| compound | symmetry | system | method | remark | density of states within about 0.4 eV of the Fermi level [states/eV per atom] |
|---|---|---|---|---|---|
| C<sub>2</sub>TaV | P4/mmm, no. 123 | tungsten substitutional on vanadium, 25% W substitution | DFT-PBE | - | 0.494 |
| AlBP<sub>2</sub> | C2/m, no. 12 | germanium substitutional on phosphorus (next to 1 B), 12.5% Ge substitution | PW91 | - | 0.081 |
| Sn2Si3C4Ge | Cm | neutral Ge-on-Si antisite (site 2 of 3), 30-atom cell | DFT-PBE | - | 0.164 |
| Pd<sub>2</sub>Si (palladium silicide) | P31m, no. 157 | germanium substitutional on silicon (site 2 of 2), substituted fraction x = 1/9 | RPBE | - | 0.211 |
| Ag<sub>9</sub>AuIn<sub>2</sub> | P4/mmm, no. 123 | neutral indium-on-silver antisite defect (site 2 of 4), 24-atom host supercell | DFT (LDA) | doubtful | 0.295 |
| rock-salt SiC | Fm-3m | Al substituting for Si, 12.5% Al | DFT-r2SCAN | - | 0.175 |
| Ge<sub>2</sub>Si<sub>3</sub>Sn | P3m1, no. 156 | - | DFT (LDA) | - | 0.098 |
| Cu2NF | P-4m2 | neutral Cu vacancy, 32-atom cell | DFT (LDA) | - | 0.381 |